Computed values

With DD-r²SCAN, we obtain for C on Si's site next to N on Si's site in diamond cubic Si (Fd-3m) (in its lowest form at each charge) a (0/-1) CTL above the VBM of 0.56 eV, a shift per unit pressure of the (0/-1) defect level measured from the valence band edge, E$_{T}$ − E$_{V}$ of -14 meV/GPa and a d[E$_{C}$ − ε(0/-1)]/dP of -3 meV/GPa.
With transition-state theory on r²SCAN+rVV10, we obtain for MoCl5 adsorbed on a full inhibitor layer of octylphosphonic acid (bound by OctPO3H2 + NH2* → PC8H18O3* + NH3; 4.3 per nm²) on amorphous Si3N4 with 4.3 NH2 and 4.3 NH per nm² (1.16 nm² cell, gas at 10 Pa) (remark: not checked against measurements; one patch of a glass that a learned potential made; the slab has a lower form; with estimated vibrations) a log10 of the equilibrium site occupancy (fraction of sites) by the intact molecule at 400 °C, neglecting reactions of -9.5.
Calculations on the reaction WF$_{6}$(g) + 3/2 SiH$_{2}$I$_{2}$(g) → W(s) + 3/2 SiF$_{4}$(g) + 3 HI(g) with r²SCAN+rVV10//rev-vdW-DF2 (remark: this method missed its lab check, putting depositions too far uphill) yield a ΔE$_{elec}$ of reaction of -3.27 eV, a ΔG at 200 °C with each gas at 1 bar of -4.49 eV, a ΔG at 300 °C with each gas at 1 bar of -4.72 eV and a ΔG at 400 °C with each gas at 1 bar of -4.95 eV.
Calculations on cation-codoped polar orthorhombic ZrO$_{2}$ containing Y (12.5% of cation sites) and Mo (6.25% of cation sites) (fully relaxed, one Zr$_{26}$Y$_{4}$Mo$_{2}$O$_{64}$ special quasirandom structure (SQS), single-domain, x_1 along the long axis and x_3 along P, with P referenced to fluorite) with DFT (PBEsol) (remark: not checked against measurements) yield an e$_{33}$ of -1.82 C/m2, an e$_{31}$ of -2.03 C/m2, an e$_{32}$ of -1.92 C/m2, an e$_{15}$ of -0.31 C/m2 and an e$_{24}$ of 0.75 C/m2.
Calculations on V_O in amorphous In-Ga-O (In:Ga = 1:5 at. ratio) (180-atom model no. 4) with DD-PBE0 (remark: a learned potential made the glass; not checked against measurements; corrected for the glass's own relaxation) yield a depth of the thermodynamic transition level ε(+2/0) below the CBM, using the most stable site for each charge of 0.64 eV.
With CCSD(T)//ωB97X-D3(BJ), we obtain for gaseous AlMe(OEt) (name: ethoxo(methyl)aluminium) (remark: not checked against measurements) a vertical ionization potential of 7.23 eV, an adiabatic ionization energy of 6.31 eV, a vertical first electron affinity of 0.87 eV, an AEA of 1.19 eV and a VDE of the anion of 1.44 eV.
With r2SCAN meta-GGA, we obtain for a carbon atom occupying an oxygen lattice site complexed with a tungsten atom occupying an indium lattice site in cubic In$_{2}$O$_{3}$ (charge +1, C1 symmetry, local vibrational mode: the 2nd highest of 2, mostly of atoms other than the defect's C) (remark: its lab check passed, but had no case like this; may lie within the host's longitudinal optical band) a harmonic vibrational frequency of 666 cm-1.
Calculations on Si2Cl6 adsorbed on a free monolayer of h-BN (coverage 0.74 per nm², intact) with r²SCAN+rVV10 (remark: not checked against measurements) yield an adsorption energy E$_{ads}$ (negative = exothermic) of -0.45 eV.